| Formula | Symmetry | System | Method | Remark | Result |
|---|---|---|---|---|---|
| titanium disilicide (TiSi2) | No. 63 | V_Si–F complex, the lowest of the inequivalent Si sites, F next to 3 Ti and 3 Si, including the vacancy's formation, F taken from HF with release of H2, removed Si referred to the pure element | PBEsol on rescaled r2SCAN geometries | not checked against measurements | dissolution energy neglecting zero-point vibrations 2.03 eV; energy of solution corrected for zero-point vibrations using r2SCAN frequencies 1.97 eV |
| amorphous InGaZnO4 of low density (5.24 g/cm³) | - | Zn atom (bonded to 4 O at 1.86 to 2.05 Å), defect-free, quenched sample 4 | r2SCAN with semicore states | such values missed their lab check; a learned potential made the glass | QCC C_Q for Zn-67 -25.9 MHz |